Compound, Symmetry, Case, Theory, Remark, Result
U2Tc intermetallic, "Cmmm, #65", -, r2SCAN+rVV10, -, largest atomic magnetic moment 1.28 μB; Js 0.05 T; absolute value of the spin polarization at EF 11 %; min(E_non-FM) − EFM -4 meV per magnetic atom
CdTl2GeTe4, "I-42m, #121", -, an optimally tuned hybrid (PBE-based), -, tuned fraction of short-range exact exchange 25.5 %; position variance ⟨r²⟩ − ⟨r⟩² of the tuning Wannier function 5.07 Å²
Hf4TiN4, I4/m, -, r2SCAN+rVV10, -, mass density 12.23 g/cm³; energy above the convex hull of competing phases 53 meV atom⁻¹; E_coh 7.44 eV/atom; D(EF) 0.41 per eV per atom
Li2SrI4 (lithium strontium iodide), "C2/m, #12", -, DFT-HSE06, -, "calculated smallest direct band-gap energy Eg,dir 5.08 eV; calculated band gap in the presence of spin-orbit coupling 4.76 eV"
WSiO5, Pnma, -, DFT-HSE06, -, calculated Eg 3.30 eV
Hf5Ge3 (hafnium germanide), "P63/mcm, #193", "(0001) slab, another cut of the same face", DFT-PBEsol, -, surface energy γ 2.01 J m-2
Cu2Mn3O8, C2/m, -, r2SCAN+U, -, "calculated smallest direct band-gap energy Eg,dir 1.07 eV"
La2Pt2O7 (lanthanum platinum oxide), "Fd-3m, #227", -, DFT-r2SCAN, -, shear elastic modulus 78 GPa; Young's modulus (Y) 206 GPa
carbon subsulfide (C3S2), "Cmce, #64", -, r2SCAN+rVV10, -, magnetic moment 0.00 Bohr magnetons per atom
Sr3Ga3TaSi2O14, P321, start: r²SCAN, G₀W₀@r2SCAN, -, "min. Eg^dir (G0W0, r2SCAN start) 6.75 eV; minimum direct gap minus fundamental gap from G0W0 on top of r2SCAN 0.06 eV"
La23PtAl72 intermetallic, "P-6m2, #187", -, DFT-PBEsol, -, mass density 4.32 g/cm³; energy above the convex hull of competing phases 46 meV atom⁻¹; D(EF) 0.40 per eV per atom
Zr3N2 (zirconium nitride), "Immm, #71", (100) slab, DFT-r2SCAN, "on (100), nearest to Zr", r2SCAN activation energy for dissociation of adsorbed H2O 0.06 eV
CsTi2OTe2, P4/mmm, -, "a learned potential, on slabs that it relaxed and DFT didn't", -, "area-weighted surface energy of the Wulff shape (MLIP-relaxed slabs, no DFT relaxation) 0.59 J m-2; Wulff area fraction of the main facet family from slabs relaxed with a machine-learning potential but not with DFT 40 %; flatness of the equilibrium crystal shape from slabs relaxed with a machine-learning potential rather than DFT 1.9; equilibrium crystal shape (ECS) elongation from MLFF-relaxed slabs without DFT relaxation 1; Wulff shape sphericity (MLIP-relaxed slabs, no DFT relaxation) 0.87"
β-sodium aluminate, -, -, DD-RSH-CAM, -, "calculated DD-RSH-CAM direct–fundamental gap difference Eg,dir − Eg 0.06 eV"
Ba3BiP (barium bismuth phosphide), "P21/c, #14", -, r2SCAN+rVV10, -, enthalpy of formation -1.19 eV/atom
chalcophanite (ZnMn3O7·3H2O), -, -, r2SCAN+U+rVV10, -, enthalpy of formation -1.50 eV/atom
Rh3Bi2S2 (rhodium bismuth sulfide), "C2/m, #12", -, r2SCAN+rVV10, -, elongation of the equilibrium crystal shape 1.16; flatness of the equilibrium crystal shape 2.19; dominant facet family's share of the equilibrium crystal shape (ECS) area 47 %; ⟨γ⟩_Wulff 0.679 J m-2; formation energy of a 5-nanometer particle -0.306 eV/atom; particle sphericity from the Wulff construction 0.81
Ta2MnAl3 intermetallic, "R-3m, #166", compare: mixture, BEEF-vdW, -, BEEF-vdW formation energy -0.325 eV/atom; Bayesian error estimate for the energy of formation (BEEF-vdW) 0.061 eV/atom; ensemble error estimate for the energy with respect to the mixture of competing phases 28 meV atom⁻¹; proportion of ensemble members predicting it to be more stable than the competing-phase mixture 75 %
barium hexafluoroantimonate (BaSb2F12), "P-1, #2", -, r2SCAN+rVV10, -, cell volume per atom 13.9 A^3/atom
Sr3GeN3, "R-3, #148", -, DFT-r2SCAN, -, K0 70 GPa
La4Os6O19 (lanthanum osmium oxide), "I23, #197", -, DFT-r2SCAN, -, calculated Eg 0.00 eV
Pt2Cu7 intermetallic, "Fmmm, #69", -, RPBE, +0.61 eV on another face, ΔE_O (RPBE) 1.278 eV
Sr3Zn2Bi4 intermetallic, "C2/m, #12", (10-1) slab, DFT-r2SCAN, -, H2 adsorption energy ΔE_ads in the molecular state from r2SCAN -0.12 eV
YTi4N4 (yttrium titanium nitride), "I4/m, #87", -, DFT-r2SCAN, -, enthalpy of formation -1.71 eV/atom